Computed values

| compound | space group | case | theory | remark | result |
|---|---|---|---|---|---|
| a-InGaZnO (In:Ga:Zn = 5:1:6) | - | In atom (bonded to 5 O at 2.08 to 2.28 Å), defect-free, melt-quenched sample 3 | r²SCAN | such values missed their lab check, which had only other elements; a learned potential made the glass | quadrupole coupling C_Q of ¹¹⁵In -269 MHz; field-gradient asymmetry η 0.84 |
| indium gallium oxide (amorphous, 1 In per 5 Ga) | - | O atom (bonded to 3 Ga; 2.75 Å from the defect) at interstitial H (charge -1; as H on metal; nearest metals Ga at 1.6 Å, Ga at 2.6 Å, Ga at 3.1 Å, Ga at 3.2 Å and Ga at 3.3 Å) | HSE06 on r2SCAN geometries | such values missed their lab check; a learned potential made the glass; usually not the lowest form at this charge | quadrupole coupling C_Q of ¹⁷O 6.23 MHz |
| Si-doped polar orthorhombic ZrO$_{2}$ (Pca2₁) with Si on 6.25% of cation sites | - | (111) film with ε$_{xx}$ = ε$_{yy}$ = +1% in the film plane, one Zr$_{30}$Si$_{2}$O$_{64}$ SQS supercell, homogeneous reversal via space group Pbcm, O atoms traversing the cation planes | HSE06 on r2SCAN+rVV10 geometries | not checked against measurements; the polar phase is strongly distorted | switching barrier 214.4 meV per formula unit |
| Na–Nb pair (neutral atoms, isolated) | - | lowest-lying state found, measured from the free-atom dissociation limit | scalar-relativistic CCSD(T) | not checked against measurements | interaction energy (0.25 Å apart) 5301.7 eV; interaction energy (0.3 Å apart) 3452.6 eV; interaction energy (0.35 Å apart) 2358.8 eV; interaction energy (0.4 Å apart) 1682.9 eV; interaction energy (0.45 Å apart) 1240.0 eV; interaction energy (0.5 Å apart) 924.2 eV |
| indium gallium oxide (amorphous, 3 In per 1 Ga) | - | O atom (neighbours Ga at 1.80 Å (which has 3 O), In at 2.20 Å (6 O), In at 2.22 Å (6 O); 2.91 Å from the defect) at an O vacancy (charge +1; the missing O was bonded to 1 In and 2 Ga; nearest metals Ga at 1.7 Å, In at 2.1 Å, Ga at 2.4 Å, Ga at 2.7 Å and Ga at 3.5 Å) | r²SCAN | not checked against measurements; a learned potential made the glass; this form is never the stable one in HSE06 | isotropic ¹⁷O hyperfine coupling -50.4 MHz; principal ¹⁷O hyperfine value (smallest in size) -29.3 MHz; principal ¹⁷O hyperfine value (middle in size) -30.0 MHz; principal ¹⁷O hyperfine value (largest in size) -91.9 MHz |
| Si(100)-(2×1), with one F on each dimer atom | - | C atom (bonded to H, N and C; one of 2 alike) of intact adsorbed pyridine, coverage 0.85 per nm² | r2SCAN ΔSCF on r2SCAN+rVV10 geometries | not checked against measurements; at best metastable, as a reacted form is lower; less sure, as electrons probably drifted into a level that the hole pulls down | core-level C 1s binding-energy shift (relative to C bonded to H, N and C in gaseous pyridine) 0.81 eV; final-state (screening) part of the C 1s shift (relative to C bonded to H, N and C in gaseous pyridine) -2.18 eV |
| clean Cu(111) | - | ordered monolayer of the thiol C12H10S (R-SH → RS* + ½ H2, R = biphenyl-4-yl), packing density 4.55 molecules/nm², 2 per supercell | rev-vdW-DF2 | not checked against measurements | work function of the uncoated surface 5.06 eV |
| silanol-terminated SiO$_{2}$(101) in the α-cristobalite structure, α$_{OH}$ = 4.9 OH/nm² (single silanols only) | - | reaction O-AlMe(OiPr)* + H2O → O-Al(OH)(OiPr)* + CH4 (co-reactant's ligand exchange; following O-H* + AlMe2(OiPr) → O-AlMe(OiPr)* + CH4; the grafted Al is bonded to one O and one OH of the surface), 1.63 nm² surface cell | transition-state theory on ωB97M-V//r2SCAN+rVV10 | r2SCAN+rVV10 missed its lab check on barriers; a lower path may exist | log10 of the rate constant of crossing the barrier in s⁻¹ (from the adsorbed state, 300 °C) 2.6; log10 of the rate constant of crossing the barrier in s⁻¹ (from the adsorbed state, 400 °C) 4.2 |
| the reaction AlH2Br* → AlHBr* + H* on Mo(110) | - | - | harmonic transition-state theory on r2SCAN+rVV10//rev-vdW-DF2 | the same calculation in rev-vdW-DF2 missed its lab check on barriers; a bond is so stretched that an adsorbate may be little more than its pieces | log10 of the backward rate constant in s⁻¹ (300 °C, per site at unit coverages) 10.4 |
| aqueous conversion of [Ge(H2PO4)(OH)3(H2O)] (trigonal bipyramidal, singlet, ligand bound by 1 phosphoryl O, protonated at phosphoryl O ×2) to [Ge(H2PO4)(OH)3] (tetrahedral, singlet, ligand bound by 1 phosphoryl O, protonated at phosphoryl O ×2) | - | balanced by liquid water; ligand, in any protonation state: phosphate | r2SCAN-D4/SMD//B3LYP-D4 with no outer waters | not checked against measurements | standard Gibbs energy change at 25 °C 1.0 kJ/mol |
| the aqueous cleavage of the Si-O bond of Si(OCH3)2(CH2OC(O)(C(CH3)(=CH2)))-OCH3 by OH⁻ | - | 3 further explicit waters, etchant at 1 mol/L, associative path | r2SCAN-D4/SMD//B3LYP-D4 | this method missed its lab check; the change with temperature is unreliable | log10 of the Eyring rate per bond in s⁻¹ (80 °C, 1 mol/L of etchant) 3.5 |
| Si dangling bond (backed by three Si) with added H near the interface of nitrided SiO2 on Si(001) | - | distance from interface 1 into the Si: 1.4 Å | HSE06 | one site in one model | net spin moment (charge state 0) 0.00 μB |
| ZrSiO$_{4}$ | I4$_{1}$/amd | point defect As$_{Zr}$, Δμ$_{i}$ = 0 for all elements, relative to the elemental phases | rev-vdW-DF2 with HSE06 band edges | not checked against measurements | formation energy with Fermi level in mid gap 8.75 eV; most stable charge with Fermi level in mid gap -1 e |
| the gas-phase dissociative electron attachment e⁻ + CoCl2(AsH3) → CoCl(AsH3)⁻ + Cl | - | - | CCSD(T)//ωB97X-D3(BJ) | not checked against measurements; a ground state's spin is unsure | thermochemical threshold energy at 0 K 2.75 eV |
| non-crystalline InGaZnO$_{4}$ formed by cooling at 270 kelvin per picosecond | - | O atom (bonded to 1 In and 2 Ga; 2.74 Å from the defect) at an O vacancy holding two H (charge 0; as two H on metals; the missing O was bonded to 2 In, 1 Ga and 1 Zn; nearest metals Ga at 1.8 Å, In at 2.2 Å, In at 2.3 Å, Zn at 2.3 Å and In at 3.6 Å) | r²SCAN | such values missed their lab check; a learned potential made the glass | quadrupole coupling C_Q of ¹⁷O 4.47 MHz; field-gradient asymmetry η 0.48 |
| Al-doped polar orthorhombic Hf$_{0.5}$Zr$_{0.5}$O$_{2}$ (Pca2₁) with Al on 6.25% of cation sites and charge-compensating vacancies on 1.56% of O sites | - | (001) film under -3% biaxial strain, one quasirandom Hf$_{15}$Zr$_{15}$Al$_{2}$O$_{63}$ supercell, lowest of the unconstrained polarization-reversal paths found, 32 f.u. reversed | r²SCAN | not checked against measurements | switching barrier 31.9 meV per formula unit |
| reaction intermediate of HfCl$_{4}$ + Al(C$_{2}$H$_{5}$)$_{3}$ → Hf(C$_{2}$H$_{5}$)Cl$_{3}$ + Al(C$_{2}$H$_{5}$)$_{2}$Cl (ligand exchange, gas phase) | - | spin singlet, original and newly formed bonds coexisting | r2SCAN-D4//ωB97X-D3(BJ) | not checked against measurements | enthalpy at 298 K relative to the separated reactants -83.6 kJ/mol |
| the reaction Ir(C2H4)(acac)* → Ir(acac)* + C2H4* on Ir(211) | - | acac: acetylacetonate | rev-vdW-DF2 | this method puts whole depositions too far uphill | reaction energy (each species adsorbed separately) -0.40 eV |
| dissociative electron attachment to gas-phase WSCl$_{2}$ yielding S⁻ and WCl$_{2}$ | - | - | B2GP-PLYP-D3(BJ)//ωB97X-D3(BJ) | not checked against measurements; a ground state's spin is unsure | thermochemical threshold energy at 0 K 3.76 eV |
| gas-phase ion-pair formation e⁻ + MoOCl(OtBu) → MoO(OtBu)⁺ + Cl⁻ + e⁻ | - | - | B2GP-PLYP-D3(BJ)//ωB97X-D3(BJ) | not checked against measurements | thermochemical threshold energy at 0 K 8.20 eV |
| an adlayer of CO on Si-terminated CoSi2(111) | - | 1.12 nm² cell | optB88-vdW//rev-vdW-DF2 | not checked against measurements | mean adsorption energy per adsorbate (negative if bound) (0.9 per nm²) -1.45 eV; mean adsorption energy per adsorbate (negative if bound) (3.6 per nm²) -1.25 eV; mean adsorption energy per adsorbate (negative if bound) (5.4 per nm²) -1.10 eV; mean adsorption energy per adsorbate (negative if bound) (8.1 per nm²) -0.88 eV; mean adsorption energy per adsorbate (negative if bound) (9.9 per nm²) -0.78 eV; mean adsorption energy per adsorbate (negative if bound) (11.7 per nm²) -0.72 eV |
| Cd at the Σ9 (221)[1-10] symmetric tilt grain boundary in fcc Al | - | substituting for Al 1.8 Å from the boundary plane, one solute atom per 0.96 nm² | r²SCAN | this method missed its lab check | segregation energy from a substitutional site in bulk Al (negative if bound) -0.22 eV |
| adsorbed ZnCl$_{2}$ on Rh(111) with preadsorbed Zn at 11.9 atoms/nm² | - | surface cell area 1.01 nm² | rev-vdW-DF2 | the surface itself rearranges; an adsorbed state may be short-lived | shortest bond from adsorbate Zn to surface Rh 2.57 Å; shortest bond from adsorbate Cl to surface Zn 2.25 Å; longest Zn-Cl bond length within the adsorbate 2.52 Å |
| Mg-doped polar orthorhombic ZrO$_{2}$ (Pca2₁) with Mg on 3.12% of cation sites and charge-compensating vacancies on 1.56% of O sites | - | (001) epitaxial film, 0% biaxial strain, alloy modeled by one Zr$_{31}$MgO$_{63}$ SQS | PBEsol | not checked against measurements | mean static permittivity (at fixed strain) 26.2; static permittivity normal to the film (at fixed strain) 28.2; mean optical permittivity 5.43; static permittivity along the long axis a (at fixed strain) 22.3; static permittivity along b (at fixed strain) 28.1; static permittivity along the polar axis c (at fixed strain) 28.2 |
| gaseous Ni(CH2CHCH2)2 | - | 10 Pa diluted in 100 Pa N$_{2}$ | unimolecular rate theory on ωB97M-V//PBE0-D3(BJ) | this method missed its lab check on main-group rates; the fastest channel needs a change of spin, so may be far slower | log10 of an upper bound on the total one-step unimolecular decomposition rate in s⁻¹ (100 °C) -16.4; log10 of an upper bound on the total one-step unimolecular decomposition rate in s⁻¹ (200 °C) -9.1; log10 of an upper bound on the total one-step unimolecular decomposition rate in s⁻¹ (300 °C) -4.4; log10 of an upper bound on the total one-step unimolecular decomposition rate in s⁻¹ (400 °C) -1.2; temperature at which an upper bound on the total one-step unimolecular decomposition rate reaches 0.01 s⁻¹ 370 °C |
| gas-phase dissociative ionization e⁻ + BCl(OiPr) → BCl⁺ + OiPr + 2 e⁻ | - | - | r2SCAN-D4//ωB97X-D3(BJ) | not checked against measurements | thermochemical threshold energy at 0 K 13.98 eV |
| RuAl | Pm$\bar{3}$m | under uniaxial compression along [100], all other stress components relaxed | r²SCAN | the structure may change to another form before the highest stress; past the first instability in r2SCAN | true compressive stress (at 19.5% compressive strain) 84.4 GPa; true compressive stress (at 20% compressive strain) 84.6 GPa; true compressive stress (at 22% compressive strain) 91.9 GPa; true compressive stress (at 24% compressive strain) 104.6 GPa; true compressive stress (at 26% compressive strain) 123.2 GPa; true compressive stress (at 28% compressive strain) 147.3 GPa |
| the aqueous equilibrium [Cr(NH3)5(H2O)]³⁺ + NH3 ⇌ [Cr(NH3)6]³⁺ + H2O | - | - | r2SCAN-D4/SMD//B3LYP-D4 with no outer waters | the same calculation in ωB97M-V/SMD missed its lab check; the method's mean absolute error on like measurements is 8.8 log units | log10 of the binding constant at 25 °C 4.9 |
| hydroxylated wurtzite ZnO(0001), OH_br density = 5.6 nm⁻² (br = bridging) | - | reaction O-H* + SiH2Cl2 → O-SiH2Cl* + HCl (first ligand exchange), 1.08 nm² surface cell | RPBE//r2SCAN+rVV10 | not checked against measurements; other bonds change too; the polar slab has an unscreened field | reaction energy (from the separated reactants to the separated products) -0.01 eV |
| O vacancy near the interface in HfO$_{2}$/SiO$_{2}$/Si(110) | - | 0.9 Å into the amorphous HfO2 from interface 2, the first interface of SiO2 with HfO2, at a site bonded to 3 Hf, Fermi level at the VBM of Si, against O2 molecules | HSE06 | one site in one model; not checked against measurements | formation energy (charge +1) 5.72 eV; formation energy (charge 0) 6.38 eV |
| an isolated pair of neutral P and Tc atoms | - | lowest electronic state found | scalar-relativistic r2SCAN | - | highest occupied orbital energy (0.2 Å apart) -5.43 eV; highest occupied orbital energy (0.25 Å apart) -5.24 eV; highest occupied orbital energy (0.3 Å apart) -5.06 eV; highest occupied orbital energy (0.35 Å apart) -4.10 eV; highest occupied orbital energy (0.4 Å apart) -4.03 eV; highest occupied orbital energy (0.45 Å apart) -4.04 eV |
| gaseous W(OMe)4 | - | name: tetramethoxotungsten | ωB97M-V//ωB97X-D3(BJ) | - | change in the cation's energy on relaxing from the neutral's geometry -0.72 eV |